{"compound": "Ag4Cu", "space_group": "C2/m", "method": "r2SCAN meta-GGA", "mean Bader basin volume (Cu) [Å³]": 12.5, "mean Bader basin volume (Ag) [Å³]": 17.0}
{"compound": "Ag4Pd2Sr", "space_group": "I4/mmm", "method": "r2SCAN meta-GGA", "mean Bader basin volume (Sr) [Å³]": 17.6, "mean Bader basin volume (Pd) [Å³]": 19.1, "mean Bader basin volume (Ag) [Å³]": 19.6}